Calculated properties

Calculations on the neutral N(i) defect in rhombohedral AgSb3 (silver antimonide) [R-3m, #166] (52-site supercell, μ_Sb at the Sb-rich limit) with HSE06 (remark: doubtful: it includes the strain energy of another functional's geometry) yield an E_form of 2.0 eV. Calculations on the (110) surface of TaRuFeAl [F-43m] (17.0 Å film) with HISS (remark: doubtful: it includes the strain energy of another functional's geometry) yield a surface energy per unit area of 3.6 J/m². With PBEsol, we obtain for Zn substituting for Cd (site 3 of 3) in PbCdS2 [P1] (1 in 6) an a of 3.974 Å, a lattice parameter b of 6.873 Å, a unit-cell parameter c of 10.52 Å, a mean distance between the dopant and its 6 nearest neighbours of 2.603 Å and a relative change in volume per atom of -1.547 %. With vdW-DF-cx, we obtain for a (100) film of Sc2Co2Zn (about 10 Å thick (on the ordered crystal's own axes), with Ni for the outermost Co) a mean density of states in a window of roughly ±0.2 eV centred on EF of 0.805 states/eV per atom. With HSE06, we obtain for the (010) surface of IrPdSi2 [P21/m] (5.3 Å film) a work function φ of 4.9 eV. Calculations on the neutral Pt(Se) defect (site 1 of 4) in monoclinic VPt3Se8 (vanadium platinum selenide) [P2/m, #10] (24 atoms per supercell) with r²SCAN+rVV10 yield a mean density of states in a window of roughly ±0.4 eV centred on EF of 0.366 states/eV per atom, a spin polarisation in the vicinity of the Fermi level of 32.53 %, a total magnetic moment per cell of 3.075 μB and a largest single-site spin moment (m_max) of 1.844 μB. With LAK, we obtain for Ga substituting for Si in TiSi2C3 [Imm2] (1 in 10) (remark: doubtful: it includes the strain energy of another functional's geometry) a substitution energy E_sub of 2.4 eV. Calculations on orthorhombic intermetallic IrCo4Al5 [Cmmm, #65] with r2SCAN yield a mean density of states in a window of roughly ±0.4 eV centred on EF of 0.412 states/eV per atom. Calculations on the Ir(Hf) defect in tetragonal Co2HfSi2 (cobalt hafnium silicide) [I4/mmm, #139] (20% Ir-doped) with rev-vdW-DF2 yield a mean density of states in a window of roughly ±0.4 eV centred on EF of 0.564 states/eV per atom. Calculations on the Cd(Hf) defect in zircon-type HfSiO4 (1-in-6 replacement) with r²SCAN0 yield a calculated highest occupied to lowest unoccupied eigenvalue gap of 0.706 eV. Calculations on the (010) surface of Cs2AgCl7 [I4/mmm] (15.1 Å film) with r²SCAN+D4 yield a calculated smallest valence-to-conduction band gap at the same k-point of 0.988 eV. With HSE06+D3(BJ), we obtain for the Te(Se) defect (next to 1 Sn and 2 Ta) in monoclinic VSn2TaSe8 (vanadium tin tantalum selenide) [P2/m, #10] (1-in-16 replacement) (remark: doubtful: the cells may differ in a second way, such as a distortion that only some of them made, so their differences needn't come from the stated change) a total magnetic moment per cell of 2.904 μB and a largest single-site spin moment (m_max) of 1.880 μB.